When hexagonal Th₃C₂Br [P6₃/mmc] is calculated with the Boltzmann equation for a metal (r²SCAN, scaled by Ziman's formula, with PBEsol's spin-orbit correction), the phonon-limited resistivity at 77 K by Ziman's formula in r2SCAN, with any correction for spin-orbit coupling is 22.09 μΩ cm.

We ran the Boltzmann equation for a metal (r²SCAN, scaled by Ziman's formula, with PBEsol's spin-orbit correction) on tetragonal HfZr₂Si₂ [P4/mbm] and found that its phonon-limited resistivity at 77 K by Ziman's formula in r2SCAN, with any correction for spin-orbit coupling is 5.51 μΩ cm.

We ran the Boltzmann equation for a metal (r²SCAN, scaled by Ziman's formula, with PBEsol's spin-orbit correction) on hexagonal HfPtAl [P-62m] and found that its phonon-limited resistivity at 77 K by Ziman's formula in r2SCAN, with any correction for spin-orbit coupling is 12.63 μΩ cm.

We ran the Boltzmann equation for a metal (r²SCAN, scaled by Ziman's formula, with PBEsol's spin-orbit correction) on Sr2PdPt2 [Immm] and found that its phonon-limited resistivity at 77 K by Ziman's formula in r2SCAN, with any correction for spin-orbit coupling is 5.15 μΩ cm.

We ran the Boltzmann equation for a metal (r²SCAN, scaled by Ziman's formula, with PBEsol's spin-orbit correction) on Hf2B3 [Cmcm] and found that its phonon-limited resistivity at 77 K by Ziman's formula in r2SCAN, with any correction for spin-orbit coupling is 1.49 μΩ cm.

When monoclinic Ba₃Pd₄Sb₄ [C2/m] is calculated with the Boltzmann equation for a metal (r²SCAN, scaled by Ziman's formula, with PBEsol's spin-orbit correction), the phonon-limited resistivity at 77 K by Ziman's formula in r2SCAN, with any correction for spin-orbit coupling is 14.55 μΩ cm.

We ran the Boltzmann equation for a metal (r²SCAN, scaled by Ziman's formula, with PBEsol's spin-orbit correction) on monoclinic Sr₂PtIn₃ [Cm] (spin-orbit: if heavy) and found that its phonon-limited resistivity at 77 K by Ziman's formula in r2SCAN, with any correction for spin-orbit coupling is 7.46 μΩ cm.

We ran the Boltzmann equation for a metal (r²SCAN, scaled by Ziman's formula, with PBEsol's spin-orbit correction) on trigonal HfTaN [P3m1] and found that its phonon-limited resistivity at 77 K by Ziman's formula in r2SCAN, with any correction for spin-orbit coupling is 2.66 μΩ cm.